Within r2SCAN+rVV10, In2SnBi2 in C2/m is found to have a magnetic moment of 0.00 μB/atom.

SrPd in Cmcm was studied in DFT (PBEsol), where its magnetic moment equals 0.00 μB/atom.

VSb2 in I4/mcm was studied in r2SCAN meta-GGA, where its magnetic moment equals 0.00 μB/atom.

Within HSE06 hybrid DFT, Y3InN2 in P63/mmc is found to have a magnetic moment of 0.00 μB/atom.

TiNbIr2 in P4/mmm was studied in r2SCAN meta-GGA, where its magnetic moment equals 0.00 μB/atom.

Within r2SCAN meta-GGA, LiOs2O6 in P321 is found to have a magnetic moment of 0.00 μB/atom.

Y2GeAs in Cmcm was studied in r2SCAN meta-GGA, where its magnetic moment equals 0.00 μB/atom.

Within r2SCAN+rVV10, As2TeSe2 in P21/c is found to have a magnetic moment of 0.00 μB/atom.

Within HSE06 hybrid DFT, SrMg2(PO4)2 in P21/c is found to have a magnetic moment of 0.00 μB/atom.

La3RuGe3 in C2/m was studied in r2SCAN meta-GGA (remark: the magnetic order is undecided), where its magnetic moment equals 0.00 μB/atom.

Within r2SCAN+rVV10, YSbSe3 in R3m is found to have a magnetic moment of 0.00 μB/atom.

Within r2SCAN+rVV10, AgCd3GaS5 in P1 is found to have a magnetic moment of 0.00 μB/atom.